Computed values

crystal	system	method	remark	energy change on adsorption of the intact molecule (negative if bound) [eV]
amorphous Si3N4, surface groups: 4.3 NH2/nm² + 4.3 NH/nm²	bis(diethylamino)silane adsorbed, surface cell area 2.33 nm²	HSE06-D3(BJ)//r²SCAN+rVV10	not checked against measurements; one patch of a glass that a learned potential made; the slab has a lower form	-1.01
bare Ru(0001)	(cyclopentadienyl)tris(dimethylamido)hafnium adsorbed on a full inhibitor layer of 1,3-dimethylimidazol-2-ylidene (bound by IMe → C5H7N2* + ½ H2; 3.8 per nm²), 1.57 nm² cell	optB88-vdW//r²SCAN+rVV10	not checked against measurements	-0.86
Cu (111), bare	(cyclopentadienyl)tris(dimethylamido)hafnium adsorbed on a full inhibitor layer of pyridine (bound by pyridine → C5H4N* + ½ H2; 4.7 per nm²), less one molecule per cell,, surface cell area 1.48 nm²	rev-vdW-DF2//r²SCAN+rVV10	not checked against measurements	-0.73
amorphous Al2O3 surface bearing 7.2 OH groups per nm²	Mo(CO)6 adsorbed on a full inhibitor layer of butanoic acid (bound by nPrCOOH + OH* → C4H7O2* + H2O; 4.5 per nm²), less one molecule per cell,, surface cell area 1.11 nm²	ωB97M-V//r²SCAN+rVV10	not checked against measurements; one patch of a glass that a learned potential made; the reference layer relaxed to a lower form; the slab has a lower form	-0.98
bare TiN(100)	MoO2Cl2 adsorbed on a full inhibitor layer of ethanol (bound by EtOH → C2H5O* + ½ H2; 6.7 per nm²), less one molecule per cell,, 1.78 nm² cell	rev-vdW-DF2//r²SCAN+rVV10	not checked against measurements	-3.37
amorphous Ta2O5 surface bearing 4.7 OH groups per nm²	MoO2Cl2 adsorbed on a full inhibitor layer of aniline (bound by aniline + OH* → C6H6N* + H2O; 3.9 per nm²), surface cell area 1.27 nm²	optB88-vdW//r²SCAN+rVV10	not checked against measurements; one patch of a glass that a learned potential made; the slab has a lower form	-0.61
amorphous TiO2 surface bearing 4.1 OH groups per nm²	tricarbonyl(trimethylenemethane)ruthenium adsorbed on a full inhibitor layer of 3-hexyne (bound by hexyne + H* → C6H11*; 2.7 per nm²), less one molecule per cell,, surface cell area 1.46 nm²	rev-vdW-DF2//r²SCAN+rVV10	not checked against measurements; one patch of a glass that a learned potential made	-0.57
bare (001) face of TiSi2 in the C54 structure (Strukturbericht notation)	bis(tert-butylimido)bis(dimethylamido)molybdenum adsorbed, surface cell area 1.57 nm²	RPBE//r²SCAN+rVV10	not checked against measurements; includes a rearrangement of the surface; the adsorbed molecule has a nearly broken bond; the slab has a lower form	0.53
W (110), bare	tetrakis(dimethylamido)hafnium adsorbed on a full inhibitor layer of N,N-dimethylaniline (bound by PhNMe2 → C8H10N* + ½ H2; 2.0 per nm²), less one molecule per cell,, surface cell area 1.48 nm²	r²SCAN+rVV10	not checked against measurements	-1.27
amorphous HfO2 surface bearing 6.7 OH groups per nm²	tris(dimethylamino)(methyl)silane adsorbed, surface cell area 1.19 nm²	ωB97M-V//r²SCAN+rVV10	not checked against measurements; one patch of a glass that a learned potential made	-1.24
methylated amorphous SiO2 (a model of SiOCH), with 2.8 Si-CH3 and 1.4 OH per nm²	pentanenitrile adsorbed, 1.45 nm² cell	optB88-vdW//r²SCAN+rVV10	not checked against measurements; one patch of a glass that a learned potential made; the slab may have a lower form	-1.11
Si(100)-(2×1), with one H on each dimer atom	dichlorobis(cyclopentadienyl)hafnium adsorbed, 1.18 nm² cell	rev-vdW-DF2//r²SCAN+rVV10	not checked against measurements	-0.53
wz-CoO(0001) with 5.7 bridging OH nm⁻², as a model of the native oxide on cobalt	bis(cyclopentadienyl)dimethylhafnium adsorbed, surface cell area 1.40 nm²	r²SCAN+rVV10	not checked against measurements	-0.85
hydroxylated monoclinic ZrO2(-111), with 4.5 bridging OH per nm²	tricarbonyl(trimethylenemethane)ruthenium adsorbed on a full inhibitor layer of butanethiol (bound by BuSH + OH* → C4H9S* + H2O; 3.0 per nm²), less one molecule per cell,, 1.33 nm² cell	optB88-vdW//r²SCAN+rVV10	not checked against measurements	-1.14
amorphous WO3 with an OH density of 4.1 nm⁻², as a model of native W oxide	tricarbonyl(trimethylenemethane)ruthenium adsorbed on a full inhibitor layer of trimethoxy(propyl)silane (bound by Si(nPr)(OMe)3 + H* → SiC5H13O2* + CH4O; 2.0 per nm²), surface cell area 1.46 nm²	optB88-vdW//r²SCAN+rVV10	not checked against measurements; one patch of a glass that a learned potential made	-0.73
Mo (110), bare	MoO2Cl2 adsorbed on a full inhibitor layer of isopropanol (bound by iPrOH → C3H7O* + ½ H2; 3.9 per nm²), less one molecule per cell,, surface cell area 1.54 nm²	rev-vdW-DF2//r²SCAN+rVV10	not checked against measurements; the inhibitors move aside, over an unknown barrier	-4.03
4H-SiC(0001), with one OH on each top Si atom	butanethiol adsorbed, 0.98 nm² cell	ωB97M-V//r²SCAN+rVV10	not checked against measurements; on the hexagonally stacked one of this polytype's two terraces	-0.57
hydroxylated (0001) face of hexagonal wurtzite ZnO with OH in bridging positions at 5.6 groups per nm²	aniline adsorbed, surface cell area 1.08 nm²	rev-vdW-DF2//r²SCAN+rVV10	not checked against measurements; includes a rearrangement of the surface; the polar slab has an unscreened field	-1.34